DFT results

MoC (P63/mmc) by GGA-PBEsol => density of electronic states g(E) within roughly 0.2 eV on either side of the Fermi level 0.334 states/eV per atom
smithsonite (zinc carbonate), under uniaxial strain of +1.5% in the [1-100] direction by PET-MAD-S 1.6 (machine-learned potential) => strain energy 1.145 meV/atom, longitudinal stress in uniaxial tension (+) or compression (−) 2.634 GPa
cubic Ag2SnZn (Fm-3m, no. 225) by GGA-PBE (remark: doubtful: the cell is unstable against strain in DFT) => elastic tensor component C11 55.63 GPa, elastic tensor component C12 70.78 GPa, elastic tensor component C44 -13.97 GPa
trigonal S3SeZn4 (P3m1, no. 156), biaxial ε_∥ = +1%, (0001) plane by GGA-PBE => hole effective mass (harmonic mean over directions) 0.392 mₑ, strain energy 1.538 meV/atom, half-trace of the in-plane stress tensor (compression negative) 1.331 GPa
trigonal Mo3ReS4Se4 (P3m1, no. 156), biaxial ε_∥ = +1%, (0001) plane by PBE+D3(BJ) => calculated band gap 0.00 eV
rhombohedral Al3InO8Zn2 (R-3m, no. 166) by GGA-PBEsol => V/N 10.3 A^3/atom
Mg2GeSiN4 (P21) by r2SCAN+rVV10 => electron band mass 0.31 mₑ
hexagonal AsBe2K2Sb (P-6m2, no. 187) by PET-OMAD-S (machine-learned potential) => lowest zone-centre optic mode frequency (negative when imaginary) 52.72 cm⁻¹
monoclinic Pb2SSe3Sn2 (Pm, no. 6), 2 GPa by DFT-LDA => hole effective mass (harmonic mean over directions) 0.218 mₑ
tetragonal Ba2O6TiZr (P4/mmm, no. 123), uniaxial ε_[110] = +3%, ε_⊥ = 0 by r2SCAN meta-GGA (remark: doubtful) => electron band mass 0.78 mₑ
tetragonal IrRuSi4 (P4/mmm, no. 123) by GGA-PBE => V/N 15.4 A^3/atom
tetragonal GeSiSn2 (P-4m2, no. 115), biaxial ε_∥ = -0.5%, (001) plane by PBE+D3(BJ) (remark: without LO-TO splitting) => highest-frequency Γ mode without LO–TO splitting 324 cm⁻¹
HfPtSi (F-43m), +3% uniaxial strain along [001] by HSE06@PBE => calculated min. direct gap 2.595 eV
orthorhombic Al3InPd2 (Fmm2, no. 42), biaxial ε_∥ = +1%, (100) plane by GGA-PBE => density of electronic states g(E) within roughly 0.2 eV on either side of the Fermi level 0.402 states/eV per atom
orthorhombic BCoFe (Ima2, no. 46) by MACE-MPA-0 (machine-learned potential) => V/N 8.8 A^3/atom
Br6Mg2Sn, two-dimensional crystal, under an in-plane biaxial strain of -1.5% by DFT-LDA => conduction band minimum below the vacuum level 3.75 eV
rhombohedral CoMnNi6 (R-3m, no. 166), 16 GPa by GGA-PBEsol => magnetic moment 0.90 μB/atom
monoclinic NiSi4Ti3 (Pm, no. 6) by r2SCAN meta-GGA => density of electronic states g(E) within roughly 0.2 eV on either side of the Fermi level 0.439 states/eV per atom
trigonal tellurium, biaxial ε_∥ = +1.6%, (0001) plane by PBEsol+D3(BJ) => calculated band gap 0.00 eV; vs measured: unstrained Te (hexagonal, P3121): band gap 0.34 eV
GaSe (gallium selenide), two-dimensional crystal by DFT-LDA => mean 2D Young's modulus 77.16 N/m
hexagonal C2SiTa3 (P63/mmc, no. 194), biaxial ε_∥ = -0.5%, (0001) plane by r2SCAN+SOC => density of electronic states g(E) within roughly 0.4 eV on either side of the Fermi level 0.428 states/eV per atom
orthorhombic GaSb (gallium antimonide) (Immm, no. 71) by GGA-PBE => density of electronic states g(E) within roughly 0.2 eV on either side of the Fermi level 0.419 states/eV per atom, mean Fermi velocity ⟨v_F⟩ 11.58 10⁵ m/s, isotropic shear modulus μ (Hill approximation) 28.65 GPa, Hill-averaged Young's modulus 72.66 GPa; vs measured: GaSb (F-43m): shear modulus 34 GPa (polycrystal, 298 K); GaSb (zincblende, F-43m): Young's modulus 88 GPa (isotropic polycrystal average)
tetragonal Co3Fe4Ni (P4/mmm, no. 123), under uniaxial strain of +1.5% in the [110] direction by MACE-MPA-0 (machine-learned potential) => V/N 11.7 A^3/atom
Mn6AlSnC2 (P4/mmm) by GGA-PBEsol => density of electronic states g(E) within roughly 0.2 eV on either side of the Fermi level 0.751 states/eV per atom, spin polarization near E_F -41.94 %, largest atomic spin magnetic moment 1.199 μB
rhombohedral MgSe2Zn (R3m, no. 160), biaxial ε_∥ = +0.75%, (0001) plane by DFT-LDA => V/N 23.7 A^3/atom
trigonal Mo2SSe2Te (P3m1, no. 156), 8 GPa by GW (G0W0 from PBE) => calculated min. direct gap 1.364 eV
tetragonal CoMnV2 (P4/mmm, no. 123) by vdW-DF-cx => heat of formation -0.20 eV/atom
Cd2Zn2SeTe3 (R3m) by r2SCAN meta-GGA (remark: doubtful: it includes the strain energy of another functional's geometry) => heat of formation -0.59 eV/atom
trigonal Au2Cd2O5 (P-3m1, no. 164) by PBE+D3 (remark: doubtful: it includes the strain energy of another functional's geometry) => heat of formation -0.26 eV/atom
EuSnN2 (P3m1), -0.8% biaxial strain in the (0001) plane by r2SCAN meta-GGA (remark: doubtful: the average over energy may be far from the value at the Fermi level itself, and can even change the other way) => density of electronic states g(E) within roughly 0.2 eV on either side of the Fermi level 0.651 states/eV per atom
InGaS2 (P-6m2) by PBE+D3 => V/N 24.1 A^3/atom
monoclinic HfN6Zr5 (Cm, no. 8) by GGA-PBE => density of electronic states g(E) within roughly 0.4 eV on either side of the Fermi level 0.259 states/eV per atom